First-principles data

compound & case & theory & remark & transition level above valence band of In0.5Ga0.5As (+3/+1) [eV] & transition level below conduction band of In0.5Ga0.5As (+3/+1) [eV] & transition level above valence band of amorphous Al2O3 (+3/+1) [eV] & transition level below conduction band of amorphous Al2O3 (+3/+1) [eV] \\
\hline
near-interface As vacancy at Al$_{2}$O$_{3}$ on cation-terminated In$_{0.5}$Ga$_{0.5}$As(001) & in In$_{0.5}$Ga$_{0.5}$As, 1.9 Å from Al$_{2}$O$_{3}$/In$_{0.5}$Ga$_{0.5}$As interface 2, lower cation-terminated In$_{0.5}$Ga$_{0.5}$As(001) face, site coordinated by 2 Ga and 2 In & HSE & one site in one model; includes a wider rearrangement of the stack; the defect moves or rebonds away from this site; this method missed its lab check & 0.11 & 0.41 & 2.03 & 3.41 \\